Formula; Space group; Case; Functional; Remark; Result
Si-terminated fluorite NiSi2(111) / about 10 Å of melt-quenched TiN / Si-terminated fluorite NiSi2(111) junction; -; the lowest in energy of 3 small samples, listed from the bottom up, close-packed rows parallel, the two leads twinned; DFT-PBEsol; "the same calculation in r2SCAN missed its lab check; a learned potential made the glass"; "W_sep (rigid) at the weakest rigid cut 2.58 J/m^2; relaxed W_sep at the weakest rigid cut 2.35 J/m^2; rigid work of separation (between the lower NiSi2 and the TiN) 2.86 J/m²; rigid work of separation (between the TiN and the upper NiSi2) 3.14 J/m²"
Mo(110)/Ti3SiN4/Mo(110) heterostructure with bcc Mo and a melt-and-quench Ti3SiN4 layer of about 10 Å; -; lowest-E of 3 small models, layers in order from the bottom up, parallel close-packed rows; RPBE; "the same calculation in r2SCAN missed its lab check; a learned potential made the glass"; "W_sep (rigid) at the weakest rigid cut 3.25 J/m^2; relaxed W_sep at the weakest rigid cut 2.03 J/m^2; rigid W_sep at the lower Mo/Ti3SiN4 interface 5.53 J/m^2; rigid W_sep of the interface between Ti3SiN4 and upper Mo 4.55 J/m^2"
fcc Cu(111) / ~10 Å melt-quenched W2C / fcc Cu(111) junction; -; the lowest in energy of 3 small samples, listed from the bottom up, close-packed rows parallel, the two leads twinned; DFT-r2SCAN; "this method missed its lab check; a learned potential made the glass"; "W_sep (rigid) at the weakest rigid cut 3.12 J/m^2; relaxed W_sep at the weakest rigid cut 2.85 J/m^2; rigid W_sep at the lower Cu/W2C interface 3.24 J/m^2; rigid W_sep of the interface between W2C and upper Cu 3.34 J/m^2"
Mo(110)/W2C/Mo(110) heterostructure with bcc Mo and a melt-and-quench W2C layer of about 10 Å; -; average of 3 small cells, bottom to top, close-packed directions parallel; DFT-r2SCAN; "this method missed its lab check; a learned potential made the glass; the film has reacted with the leads"; "W_sep (rigid) at the weakest rigid cut 5.98 J/m^2; relaxed W_sep at the weakest rigid cut 5.08 J/m^2"
NbAl3; I4/mmm; cleavage on the (001) plane, D022 structure, cut between atomic planes 2.14 Å apart, with Al outermost on one side and Nb and Al on the other; r2SCAN+rVV10 on r2SCAN geometries; not checked against measurements; "unrelaxed cleavage energy (total for both faces) 5.05 J/m^2; maximum traction under rigid separation (estimated at the r2SCAN peak-traction opening) 30.6 GPa"
TiC; Fm-3m; cleavage on the (311) plane, cut between atomic planes 0.65 Å apart, with C outermost on one side and Ti on the other; DFT-r2SCAN; "not checked against measurements; r2SCAN probably overstates the clean faces' magnetism"; "unrelaxed cleavage energy (total for both faces) 8.87 J/m^2; critical cleavage stress σc for rigid separation 51.8 GPa; opening displacement at peak traction 0.6 Å; unrelaxed work of separation per bond broken 1.72 eV"
bcc Mo(110) / about 7 Å of melt-quenched MoO2 / fcc Rh(111) junction; -; mean of 3 small samples, listed from the bottom up, matched at 14:15 surface cells, strained by up to 1.7%, each crystal's close-packed rows turned from the last one's by 11°; DFT-r2SCAN; "this method missed its lab check; a learned potential made the glass"; "W_sep (rigid) at the weakest rigid cut 2.32 J/m^2; relaxed W_sep at the weakest rigid cut 0.877 J/m^2"
hcp Ru(0001) / ~10 Å melt-quenched TiN / hcp Ru(0001) junction; -; lowest-E of 3 small models, layers in order from the bottom up, parallel close-packed rows; DFT-PBEsol; "the same calculation in r2SCAN missed its lab check; a learned potential made the glass"; "W_sep (rigid) at the weakest rigid cut 4.39 J/m^2; relaxed W_sep at the weakest rigid cut 2.27 J/m^2; rigid W_sep at the lower Ru/TiN interface 4.89 J/m^2; rigid W_sep of the interface between TiN and upper Ru 4.39 J/m^2"
TaC; Fm-3m; cleavage on the (110) plane, cut between atomic planes 1.58 Å apart, with Ta and C outermost on both sides; PBEsol on rescaled r2SCAN geometries; "not checked against measurements; may be of another magnetic state"; "unrelaxed cleavage energy (total for both faces) 8.12 J/m^2; maximum traction under rigid separation (estimated at the r2SCAN peak-traction opening) 55.1 GPa"
C11b WSi2(110) / about 10 Å of melt-quenched TiN / C11b WSi2(110) junction; -; lowest-E of 3 small models, layers in order from the bottom up, parallel close-packed rows; DFT-PBEsol; "the same calculation in r2SCAN missed its lab check; a learned potential made the glass"; "W_sep (rigid) at the weakest rigid cut 3.52 J/m^2; relaxed W_sep at the weakest rigid cut 2.35 J/m^2; rigid work of separation (between the lower WSi2 and the TiN) 3.69 J/m²; rigid work of separation (between the TiN and the upper WSi2) 3.52 J/m²"
fcc Cu(111) / ~10 Å melt-quenched TiN / fcc Cu(111) junction; -; lowest-energy sample out of 3 small ones, listed bottom-up, close-packed directions aligned, the two leads aligned; RPBE; "the same calculation in r2SCAN missed its lab check; a learned potential made the glass"; "W_sep (rigid) at the weakest rigid cut 1.53 J/m^2; relaxed W_sep at the weakest rigid cut 1.01 J/m^2; rigid W_sep at the lower Cu/TiN interface 1.53 J/m^2; rigid W_sep of the interface between TiN and upper Cu 1.67 J/m^2"
Mo(110)/TaN/Mo(110) heterostructure with bcc Mo and a melt-and-quench TaN layer of about 10 Å; -; lowest-E of 3 small models, layers in order from the bottom up, parallel close-packed rows; RPBE; "the same calculation in r2SCAN missed its lab check; a learned potential made the glass"; "W_sep (rigid) at the weakest rigid cut 3.89 J/m^2; relaxed W_sep at the weakest rigid cut 2.80 J/m^2; rigid W_sep at the lower Mo/TaN interface 3.89 J/m^2; rigid W_sep of the interface between TaN and upper Mo 4.77 J/m^2"
fcc Ir(111) / ~5 Å melt-quenched TiN / fcc Ir(111) junction; -; lowest-energy sample out of 3 small ones, listed bottom-up, close-packed directions aligned, the two leads aligned; DFT-PBEsol; "the same calculation in r2SCAN missed its lab check; a learned potential made the glass; the film has reacted with the leads"; "W_sep (rigid) at the weakest rigid cut 4.59 J/m^2; relaxed W_sep at the weakest rigid cut 4.32 J/m^2; rigid W_sep at the lower Ir/TiN interface 4.69 J/m^2; rigid W_sep of the interface between TiN and upper Ir 4.74 J/m^2"
fcc Rh(111) / ~15 Å melt-quenched TaN / fcc Rh(111) junction; -; lowest-energy sample out of 3 small ones, listed bottom-up, close-packed directions aligned, the two leads aligned; RPBE; "the same calculation in r2SCAN missed its lab check; a learned potential made the glass"; "W_sep (rigid) at the weakest rigid cut 2.77 J/m^2; relaxed W_sep at the weakest rigid cut 2.59 J/m^2; rigid W_sep at the lower Rh/TaN interface 5.00 J/m^2; rigid W_sep of the interface between TaN and upper Rh 5.30 J/m^2"
ZrC; Fm-3m, no. 225; cleavage fracture on (211) planes, a cut that shares one atomic plane's atoms between the two sides, with C outermost on one side and Zr on the other; DFT-r2SCAN; "not checked against measurements; r2SCAN probably overstates the clean faces' magnetism; this cut was chosen for its relaxed work, and a flat one may break fewer bonds"; "unrelaxed cleavage energy (total for both faces) 8.98 J/m^2; critical cleavage stress σc for rigid separation 53.2 GPa; opening displacement at peak traction 0.71 Å; unrelaxed work of separation per bond broken 1.91 eV"
bcc Mo(110) / about 7 Å of melt-quenched MoO2 / hcp Ru(0001) junction; -; mean of 3 small samples, listed from the bottom up, matched at 14:15 surface cells, strained by up to 1.4%, each crystal's close-packed rows turned from the last one's by 11°; DFT-r2SCAN; "this method missed its lab check; a learned potential made the glass; the film has reacted with the leads"; "W_sep (rigid) at the weakest rigid cut 2.56 J/m^2; relaxed W_sep at the weakest rigid cut 1.02 J/m^2"
Mo(110)/TiN/Mo(110) heterostructure with bcc Mo and a melt-and-quench TiN layer of about 15 Å; -; lowest-E of 3 small models, layers in order from the bottom up, parallel close-packed rows; DFT-PBEsol; "the same calculation in r2SCAN missed its lab check; a learned potential made the glass"; "W_sep (rigid) at the weakest rigid cut 4.75 J/m^2; relaxed W_sep at the weakest rigid cut 3.78 J/m^2; rigid W_sep at the lower Mo/TiN interface 4.88 J/m^2; rigid W_sep of the interface between TiN and upper Mo 6.10 J/m^2"
the C54 TiSi2(001) / about 10 Å of melt-quenched TiN / C54 TiSi2(001) junction; -; the lowest in energy of 3 small samples, listed from the bottom up, close-packed rows parallel, with a the shortest axis and c the longest; RPBE; "the same calculation in r2SCAN missed its lab check; a learned potential made the glass"; "W_sep (rigid) at the weakest rigid cut 2.78 J/m^2; rigid work of separation (between the lower TiSi2 and the TiN) 2.78 J/m²; rigid work of separation (between the TiN and the upper TiSi2) 4.44 J/m²"
W(110)/TaN/W(110) heterostructure with bcc W and a melt-and-quench TaN layer of about 10 Å; -; lowest-E of 3 small models, layers in order from the bottom up, parallel close-packed rows; DFT-r2SCAN; "this method missed its lab check; a learned potential made the glass"; "W_sep (rigid) at the weakest rigid cut 5.24 J/m^2; relaxed W_sep at the weakest rigid cut 3.39 J/m^2; rigid W_sep at the lower W/TaN interface 5.75 J/m^2; rigid W_sep of the interface between TaN and upper W 5.76 J/m^2"
CsCl-type NiAl(110) / about 10 Å of melt-quenched Ti2ON / CsCl-type NiAl(110) junction; -; lowest-E of 3 small models, layers in order from the bottom up, parallel close-packed rows; DFT-r2SCAN; "this method missed its lab check; a learned potential made the glass"; "W_sep (rigid) at the weakest rigid cut 2.87 J/m^2; relaxed W_sep at the weakest rigid cut 2.24 J/m^2; rigid work of separation (between the lower NiAl and the Ti2ON) 2.89 J/m²; rigid work of separation (between the Ti2ON and the upper NiAl) 2.87 J/m²"
Mo(110)/Mo2O5/Mo(110) heterostructure with bcc Mo and a melt-and-quench Mo2O5 layer of about 7 Å; -; lowest-E of 3 small models, layers in order from the bottom up, parallel close-packed rows; DFT-r2SCAN; "this method missed its lab check; a learned potential made the glass; the film has reacted with the leads"; "W_sep (rigid) at the weakest rigid cut 2.76 J/m^2; relaxed W_sep at the weakest rigid cut 1.41 J/m^2; rigid W_sep at the lower Mo/Mo2O5 interface 8.98 J/m^2; rigid W_sep of the interface between Mo2O5 and upper Mo 6.87 J/m^2"
CsCl-type NiAl(110) / about 10 Å of melt-quenched W2C / CsCl-type NiAl(110) junction; -; lowest-E of 3 small models, layers in order from the bottom up, parallel close-packed rows; RPBE; "the same calculation in r2SCAN missed its lab check; a learned potential made the glass; the film is partly ordered"; "W_sep (rigid) at the weakest rigid cut 2.82 J/m^2; relaxed W_sep at the weakest rigid cut 2.61 J/m^2; rigid work of separation (between the lower NiAl and the W2C) 3.62 J/m²; rigid work of separation (between the W2C and the upper NiAl) 2.97 J/m²"
W(110)/W2N/W(110) heterostructure with bcc W and a melt-and-quench W2N layer of about 10 Å; -; average of 3 small cells, bottom to top, close-packed directions parallel; DFT-r2SCAN; "this method missed its lab check; a learned potential made the glass; the film has reacted with the leads"; "W_sep (rigid) at the weakest rigid cut 5.43 J/m^2; relaxed W_sep at the weakest rigid cut 3.70 J/m^2"
Mo(110)/MoO3/Mo(110) heterostructure with bcc Mo and a melt-and-quench MoO3 layer of about 4 Å; -; lowest-E of 3 small models, layers in order from the bottom up, parallel close-packed rows; DFT-r2SCAN; "this method missed its lab check; a learned potential made the glass; the film has reacted with the leads"; "W_sep (rigid) at the weakest rigid cut 2.96 J/m^2; relaxed W_sep at the weakest rigid cut 1.73 J/m^2; rigid W_sep at the lower Mo/MoO3 interface 6.95 J/m^2; rigid W_sep of the interface between MoO3 and upper Mo 7.32 J/m^2"
fcc Cu(111) / ~10 Å melt-quenched W2N / fcc Cu(111) junction; -; the lowest in energy of 3 small samples, listed from the bottom up, close-packed rows parallel, the two leads twinned; RPBE; "the same calculation in r2SCAN missed its lab check; a learned potential made the glass"; "W_sep (rigid) at the weakest rigid cut 2.22 J/m^2; relaxed W_sep at the weakest rigid cut 2.16 J/m^2; rigid W_sep at the lower Cu/W2N interface 2.59 J/m^2; rigid W_sep of the interface between W2N and upper Cu 2.63 J/m^2"
Mo(110)/W5Si3/Mo(110) heterostructure with bcc Mo and a melt-and-quench W5Si3 layer of about 10 Å; -; average of 3 small cells, bottom to top, close-packed directions parallel; DFT-r2SCAN; "this method missed its lab check; a learned potential made the glass; the film is partly ordered; it has moments that may be an artifact"; "W_sep (rigid) at the weakest rigid cut 5.01 J/m^2; relaxed W_sep at the weakest rigid cut 4.11 J/m^2"
the CsCl-type IrAl(110) / about 10 Å of melt-quenched TaN / CsCl-type IrAl(110) junction; -; mean of 3 small samples, listed from the bottom up, close-packed rows parallel; DFT-r2SCAN; "this method missed its lab check; a learned potential made the glass"; "W_sep (rigid) at the weakest rigid cut 3.85 J/m^2; relaxed W_sep at the weakest rigid cut 2.69 J/m^2"
fcc Cu(111) / ~5 Å melt-quenched TaN / fcc Cu(111) junction; -; lowest-energy sample out of 3 small ones, listed bottom-up, close-packed directions aligned, the two leads aligned; DFT-PBEsol; "the same calculation in r2SCAN missed its lab check; a learned potential made the glass; the film has reacted with the leads"; "W_sep (rigid) at the weakest rigid cut 2.87 J/m^2; relaxed W_sep at the weakest rigid cut 1.95 J/m^2; rigid W_sep at the lower Cu/TaN interface 3.51 J/m^2; rigid W_sep of the interface between TaN and upper Cu 2.87 J/m^2"
W(110)/TiN/W(110) heterostructure with bcc W and a melt-and-quench TiN layer of about 10 Å; -; lowest-E of 3 small models, layers in order from the bottom up, parallel close-packed rows; RPBE; "the same calculation in r2SCAN missed its lab check; a learned potential made the glass; the film is partly ordered"; "W_sep (rigid) at the weakest rigid cut 4.10 J/m^2; relaxed W_sep at the weakest rigid cut 2.32 J/m^2; rigid W_sep at the lower W/TiN interface 6.40 J/m^2; rigid W_sep of the interface between TiN and upper W 4.73 J/m^2"
the bcc Mo(110) / about 14 Å of melt-quenched MoO2 / bcc Mo(110) junction; -; the lowest in energy of 3 small samples, listed from the bottom up, close-packed rows parallel; DFT-r2SCAN; "this method missed its lab check; a learned potential made the glass"; "W_sep (rigid) at the weakest rigid cut 2.73 J/m^2; relaxed W_sep at the weakest rigid cut 1.34 J/m^2; rigid W_sep at the lower Mo/MoO2 interface 10.99 J/m^2; rigid W_sep of the interface between MoO2 and upper Mo 6.97 J/m^2"
W(110)/W5Si3/W(110) heterostructure with bcc W and a melt-and-quench W5Si3 layer of about 10 Å; -; lowest-E of 3 small models, layers in order from the bottom up, parallel close-packed rows; DFT-r2SCAN; "this method missed its lab check; a learned potential made the glass; the film has at least partly crystallized; it has moments that may be an artifact"; "W_sep (rigid) at the weakest rigid cut 5.00 J/m^2; relaxed W_sep at the weakest rigid cut 3.88 J/m^2; rigid W_sep at the lower W/W5Si3 interface 6.37 J/m^2; rigid W_sep of the interface between W5Si3 and upper W 5.80 J/m^2"
hcp Ru(0001) / ~7 Å melt-quenched TiO / hcp Ru(0001) junction; -; lowest-E of 3 small models, layers in order from the bottom up, parallel close-packed rows; DFT-PBEsol; "the same calculation in r2SCAN missed its lab check; a learned potential made the glass"; "W_sep (rigid) at the weakest rigid cut 4.34 J/m^2; relaxed W_sep at the weakest rigid cut 2.33 J/m^2; rigid W_sep at the lower Ru/TiO interface 5.79 J/m^2; rigid W_sep of the interface between TiO and upper Ru 5.89 J/m^2"